DFT results

Task: estimate the DFT-HSE06 result for MnFe2Ga (space group No. 225) (remark: not the ground state).
Answer: calculated energy band gap 0.00 eV

Task: estimate the GW (G0W0 from HSE06) result for Li4Sr4As3P (space group No. 6).
Answer: calculated energy band gap 2.10 eV